Ag2ZnSiS4 [Pmn21], Ge substituting for Si, 1 in 4 by GGA-PBEsol -> energy of substitution 0.96 eV
SnGe3Si6 [R3m], As replacing Si (As_Si) (site 6 of 6), sublattice concentration 1/42 by r²SCAN (remark: doubtful) -> energy of substitution 0.54 eV
α-Sb2Te3, Ga replacing Sb (Ga_Sb), sublattice concentration 1/14 by optB88-vdW (remark: doubtful: it includes the strain energy of another functional's geometry) -> energy of substitution 0.06 eV
ZnHfN2 [P3m1], C replacing N (C_N) (6-fold site), sublattice concentration 1/18 by r2SCAN+D3(BJ) (remark: doubtful: it includes the strain energy of another functional's geometry) -> energy of substitution 3.28 eV
chalcopyrite-type CuPN2, Au replacing P (Au_P), sublattice concentration 1/8 by HSE06 (remark: doubtful: it includes the strain energy of another functional's geometry) -> energy of substitution 9.02 eV
monoclinic MgWO4, Sr replacing W (Sr_W), sublattice concentration 1/8 by r²SCAN (remark: doubtful: two programs disagree under PBEsol) -> energy of substitution 8.80 eV
CuAu-ordered CuInS2, As replacing In (As_In), sublattice concentration 1/8 by r2SCAN+rVV10 -> energy of substitution 2.55 eV
alpha-Si3N4, Te replacing Si (Te_Si) (site 2 of 2), sublattice concentration 1/12 by rVV10 (remark: doubtful: it includes the strain energy of another functional's geometry) -> energy of substitution 7.91 eV
TiS [P-6m2], I replacing S (I_S), sublattice concentration 1/27 by LDA (remark: doubtful: it includes the strain energy of another functional's geometry) -> energy of substitution 3.58 eV
Na2Ga2GeSe6 [Fdd2], In replacing Ge (In_Ge), sublattice concentration 1/4 by HSE06 -> energy of substitution 0.64 eV
beta-Ti3Au, Ir replacing Au (Ir_Au), sublattice concentration 1/8 by r2SCAN+rVV10 -> energy of substitution -0.89 eV
HfZr4NbN6 [P3m1], Se substituting for N (site 6 of 6), 1 in 18 by r²SCAN -> energy of substitution 3.27 eV
B2 PdCu [Pm-3m], Mg substituting for Cu, 1 in 16 by PET-OMAD-S (machine-learned potential) -> energy of substitution -1.51 eV
Na2GeS3 [P21/c], Te replacing S (Te_S) (5-fold site), sublattice concentration 1/12 by PBEsol+D3(BJ) (remark: doubtful: it includes the strain energy of another functional's geometry) -> energy of substitution 1.16 eV
La3Ag2Al7 [R-3m], Pb replacing Ag (Pb_Ag), sublattice concentration 1/8 by GGA-PBEsol -> energy of substitution 1.25 eV
fluorite-type PtSn2 [Fm-3m], Au replacing Pt (Au_Pt), sublattice concentration 1/8 by GGA-PBEsol -> energy of substitution 1.10 eV
SrScPt2In [I-4m2], Nb replacing Sc (Nb_Sc), sublattice concentration 1/5 by HSE06 -> energy of substitution 2.03 eV
La3InO6 [Cmc21], P replacing O (P_O) (site 4 of 4), sublattice concentration 1/24 by r²SCAN -> energy of substitution 5.56 eV
K2CuP [Cmcm], Ni replacing Cu (Ni_Cu), sublattice concentration 1/8 by PET-OMat-S (machine-learned potential) -> energy of substitution 0.43 eV
α-SnS [Pnma], Br substituting for S, 1 in 16 by r²SCAN -> energy of substitution 0.66 eV
TaAs [I41md], Si replacing As (Si_As), sublattice concentration 1/18 by GGA-PBEsol (remark: doubtful) -> energy of substitution 0.56 eV
Ti6NbBi [Amm2], Pb replacing Bi (Pb_Bi), sublattice concentration 1/4 by r²SCAN -> energy of substitution 0.15 eV
Zr6AuGa [Pm-3], Al replacing Ga (Al_Ga), sublattice concentration 1/4 by MACE-MPA-0 (machine-learned potential) -> energy of substitution 0.21 eV
Pt2Si3 [P63/mmc], Na replacing Si (Na_Si) (6-fold site), sublattice concentration 1/18 by GGA-PBEsol -> energy of substitution 0.37 eV